{"formula": "the reaction Rh(MeCp)(chd)* → Rh(cyclo[C(CH2)CHCHCHCH])(chd)* + H* on Rh(211) precovered with 7.3 CO per nm²", "case": "1.78 nm² cell, chd: 1,3-cyclohexadiene", "xc": "harmonic transition-state theory on rev-vdW-DF2", "remark": "this method missed its lab check on clean surfaces' barriers; the barrier may be too high, as the path starts above the reactants' lowest state; may be too fast, as any rise to the separated fragments isn't counted", "log10 of the forward rate constant in s⁻¹ (200 °C)": 9.7, "log10 of the forward rate constant in s⁻¹ (300 °C)": 10.1, "log10 of the forward rate constant in s⁻¹ (400 °C)": 10.4, "log10 of the reaction probability per collision from the gas (300 °C, if the layer doesn't block it)": 0.0}
{"formula": "(CH3)3CNH2* → CH3C(CH2)(CH3)NH2* + H* on Ru(0001) already carrying 5.9 × 10¹⁴ Cl adatoms/cm²", "case": "cell cross-section 1.02 nm^2", "xc": "harmonic transition-state theory on RPBE//rev-vdW-DF2", "remark": "may be too fast, as any rise to the separated fragments isn't counted", "log10 of the forward rate constant in s⁻¹ (200 °C)": -0.1, "log10 of the forward rate constant in s⁻¹ (300 °C)": 2.0, "log10 of the forward rate constant in s⁻¹ (400 °C)": 3.5}
{"formula": "reaction IrO(chd)* → Ir(chd)* + O* on Ir(111)", "case": "chd: 1,3-cyclohexadiene", "xc": "harmonic transition-state theory on optB88-vdW//rev-vdW-DF2", "remark": "the same calculation in rev-vdW-DF2 missed its lab check on barriers; an adsorbate's ring lies on the surface, and has nearly left its metal", "log10 of the forward rate constant in s⁻¹ (200 °C)": 10.1, "log10 of the forward rate constant in s⁻¹ (300 °C)": 10.7, "log10 of the forward rate constant in s⁻¹ (400 °C)": 11.2}
{"formula": "reaction Co(iPr-dad)2* → Co(CH3CH(CH3)NCHCNCH(CH3)CH3)(iPr-dad)* + H* on Si-terminated CoSi2(111) precovered with 2.0 N(CH3)2 per nm²", "case": "1.49 nm² cell, iPr-dad: 1,4-diisopropyl-1,4-diazabutadiene", "xc": "harmonic transition-state theory on optB88-vdW//rev-vdW-DF2", "remark": "the same calculation in rev-vdW-DF2 missed its lab check on clean surfaces' barriers; the barrier may be too high, as the path starts above the reactants' lowest state; may be too fast, as any rise to the separated fragments isn't counted", "log10 of the forward rate constant in s⁻¹ (200 °C)": 3.2, "log10 of the forward rate constant in s⁻¹ (300 °C)": 4.8, "log10 of the forward rate constant in s⁻¹ (400 °C)": 5.9}
{"formula": "CH2OH* → CHOH* + H* step on the (101) face of Al/Cu-terminated θ-CuAl2", "xc": "harmonic transition-state theory on RPBE//rev-vdW-DF2", "log10 of the forward rate constant in s⁻¹ (200 °C)": -1.4, "log10 of the forward rate constant in s⁻¹ (300 °C)": 1.1, "log10 of the forward rate constant in s⁻¹ (400 °C)": 2.8, "log10 of the backward rate constant in s⁻¹ (300 °C, per site at unit coverages)": 5.9}
{"formula": "the reaction C2H5* → C2H4* + H* on Si-terminated Mo5Si3(110)", "xc": "harmonic transition-state theory on r2SCAN+rVV10//rev-vdW-DF2", "remark": "the same calculation in rev-vdW-DF2 missed its lab check on barriers", "log10 of the forward rate constant in s⁻¹ (200 °C)": 1.0, "log10 of the forward rate constant in s⁻¹ (300 °C)": 3.0, "log10 of the forward rate constant in s⁻¹ (400 °C)": 4.4, "log10 of the backward rate constant in s⁻¹ (300 °C, per site at unit coverages)": -1.1}
{"formula": "elementary step MoCl4* → MoCl3* + Cl* on Cl-covered Mo(321) with 7.2 preadsorbed Cl atoms per nm²", "case": "cell cross-section 1.11 nm^2", "xc": "harmonic transition-state theory on optB88-vdW//rev-vdW-DF2", "remark": "the same calculation in rev-vdW-DF2 missed its lab check on clean surfaces' barriers; the layer rearranges into a higher form than its reference, and a lower one may exist; an adsorbed state may be short-lived; it may split as it lands; the saddle has no imaginary mode on a rigid slab; the saddle is mainly another motion than the bond's breaking; may be too fast, as any rise to the separated fragments isn't counted", "log10 of the forward rate constant in s⁻¹ (200 °C)": 12.3, "log10 of the forward rate constant in s⁻¹ (300 °C)": 12.3, "log10 of the forward rate constant in s⁻¹ (400 °C)": 12.3}
{"formula": "elementary step Al(CH3)Cl* + * → Al(CH3)* + Cl* on Ni(111)", "xc": "harmonic transition-state theory on optB88-vdW//rev-vdW-DF2", "remark": "the same calculation in rev-vdW-DF2 missed its lab check on barriers; the saddle is mainly another motion than the bond's breaking", "log10 of the forward rate constant in s⁻¹ (200 °C)": 11.3, "log10 of the forward rate constant in s⁻¹ (300 °C)": 11.5, "log10 of the forward rate constant in s⁻¹ (400 °C)": 11.6, "log10 of the backward rate constant in s⁻¹ (300 °C, per site at unit coverages)": 10.5}
{"formula": "reaction Al(N(CH3)2)3* → Al(N(CH3)2)2* + N(CH3)2* on Al-terminated RuAl(100) precovered with 22.3 Ru per nm²", "case": "cell cross-section 1.61 nm^2", "xc": "harmonic transition-state theory on rev-vdW-DF2", "remark": "this method missed its lab check on clean surfaces' barriers; the program warned about an electronic state; the search may have missed a lower arrangement of the layer; may be too fast, as any rise to the separated fragments isn't counted", "log10 of the forward rate constant in s⁻¹ (200 °C)": 5.7, "log10 of the forward rate constant in s⁻¹ (300 °C)": 7.0, "log10 of the forward rate constant in s⁻¹ (400 °C)": 7.9, "log10 of the reaction probability per collision from the gas (300 °C)": 0.0}
{"formula": "reaction MoH2Cp2* + H* → MoHCp2* + H2* on Si-terminated tetragonal MoSi2(112) precovered with 7.3 H per nm²", "case": "cell cross-section 1.65 nm^2", "xc": "harmonic transition-state theory on RPBE//rev-vdW-DF2", "remark": "the surface itself rearranges; may be too fast, as any rise to the separated fragments isn't counted", "log10 of the forward rate constant in s⁻¹ (200 °C, per site at unit coverages)": 1.7, "log10 of the forward rate constant in s⁻¹ (300 °C, per site at unit coverages)": 3.6, "log10 of the forward rate constant in s⁻¹ (400 °C, per site at unit coverages)": 5.0}
{"formula": "the reaction Ni(tmeda)Cl* + Al(CH3)3Cl* → Ni(tmeda)(CH3)Cl* + Al(CH3)2Cl* on Al-terminated Ni2Al3(10-11)", "case": "tmeda: tetramethylethylenediamine", "xc": "harmonic transition-state theory on rev-vdW-DF2", "remark": "this method missed its lab check on barriers", "log10 of the forward rate constant in s⁻¹ (200 °C, per site at unit coverages)": 0.7, "log10 of the forward rate constant in s⁻¹ (300 °C, per site at unit coverages)": 2.8, "log10 of the forward rate constant in s⁻¹ (400 °C, per site at unit coverages)": 4.2}
{"formula": "splitting of chemisorbed NiHCl into adsorbed NiCl and a hydrogen adatom on Al-terminated NiAl(100)", "xc": "harmonic transition-state theory on rev-vdW-DF2", "remark": "this method missed its lab check on barriers", "log10 of the forward rate constant in s⁻¹ (200 °C)": 7.1, "log10 of the forward rate constant in s⁻¹ (300 °C)": 8.2, "log10 of the forward rate constant in s⁻¹ (400 °C)": 9.0, "log10 of the backward rate constant in s⁻¹ (300 °C, per site at unit coverages)": 9.3}